First-principles data

rhombohedral Mg-Ti-Rh compound Mg$_3$TiRh$_4$ (R$\bar{3}$m), (11$\bar{2}$0) slab, 10.9 Å film
functional: r2SCAN+D3(BJ)
work function Φ: 4.23 eV

monoclinic ZrPdGe (zirconium palladium germanide) (P2$_1$/m), (010) slab, 7.9 Å film
functional: PBEsol
work function Φ: 4.32 eV

MoRu2 (P63/mmc), (0001) surface, 19.6 Å film
functional: HSE06
work function Φ: 4.48 eV

MoSi2O6 (C2/c), (001) surface, 4.9 Å film
functional: vdW-DF-cx
work function Φ: 4.44 eV

orthorhombic Ti-Zn-Al compound Ti$_3$ZnAl (Cmcm), (010) slab, 10.3 Å film
functional: MS-PBEl
work function Φ: 4.14 eV

tetragonal CoAlGe (cobalt aluminum germanide) (P4/nmm), (100) slab, 9.7 Å film
functional: SOGGA
remark: doubtful: the differences between the cells may be largely numerical noise or rounding
work function Φ: 4.77 eV

triclinic Hf-Zr-Nb compound HfZr$_3$Nb (P$\bar{1}$), (010) slab, 14.0 Å film
functional: PBEsol
work function Φ: 3.83 eV

BaSnCuSe$_3$ (barium tin copper selenide), slab cut parallel to the (001) plane, about 9 Å thick (on the ordered crystal's own axes)
functional: N12-SX
work function Φ: 4.72 eV

YB2C (Pbam), (100) surface, 10.0 Å film
functional: LDA
work function Φ: 2.83 eV

hexagonal Lu-Ag-Sn compound LuAgSn (P6$_3$mc), (11$\bar{2}$0) slab, 9.2 Å film
functional: PBEsol
work function Φ: 4.04 eV

tetragonal Au-Ag compound AuAg$_4$ (I4/mmm), (110) slab, 4.1 Å film
functional: LDA
work function Φ: 4.81 eV

Zr$_2$Ge (zirconium germanide), slab cut parallel to the (101) plane, about 10 Å thick
functional: AM05
work function Φ: 2.98 eV

ZrV2Te6, P substituting for Te (next to 2 V and 1 Zr) in a sheet, 1 in 18
functional: HISS
remark: doubtful: this k-mesh is coarse for a metal
work function Φ: 5.54 eV

Sc5Ru4Rh (P4/mmm), (101) surface, 9.3 Å film
functional: HSE06
work function Φ: 3.53 eV

orthorhombic YVO$_3$ (yttrium vanadium oxide) (Pnma), (100) slab, 5.6 Å film
functional: PBEsol
work function Φ: 3.23 eV

CoPdNi2 (R3m), (11-20) surface, 3.8 Å film
functional: HSE06
remark: doubtful: the run may have ended in a false, metastable or unconverged electronic or spin state
work function Φ: 4.37 eV

orthorhombic Pt-Au compound PtAu$_3$ (Pmmm), (110) slab, 4.6 Å film
functional: TM
work function Φ: 5.55 eV

CaLaPd2As2 (P-3m1), (11-20) surface, 8.6 Å film
functional: r2SCAN
work function Φ: 4.15 eV

In3Ga2Te5 (I4/mmm), (110) surface, 12.1 Å film
functional: HSEsol
work function Φ: 4.62 eV

tetragonal Mo-Ru-Al compound MoRuAl (I4mm), (110) slab, 6.2 Å film
functional: BEEF-vdW
work function Φ: 4.63 eV

Ge3Si2C (P3m1), (11-20) surface, 5.5 Å film
functional: GAM
work function Φ: 4.47 eV

ScTiSi (scandium titanium silicide), slab cut parallel to the (001) plane, about 7 Å thick (on the ordered crystal's own axes), with Zr for the outermost Sc
functional: HSEsol
work function Φ: 3.27 eV

TaCu5, (101) film, about 10 Å thick ({301} on the underlying tetragonal axes), with Rh for the outermost Cu
functional: HSE06
work function Φ: 4.61 eV

WCr4 (I4/m), (110) surface, 4.6 Å film
functional: PBEsol
work function Φ: 4.00 eV